hydroxylated wurtzite ZnO(0001) with 5.6 bridging OH per nm², after replacing 3.7 OH per nm² by Br, periodic surface cell, 1.08 nm² in area by HSE06//r²SCAN+rVV10 (remark: the polar slab has an unscreened field) => highest occupied level of the slab's upper half (relative to vacuum) -7.51 eV, lowest unoccupied level of the slab's upper half (relative to vacuum) -4.50 eV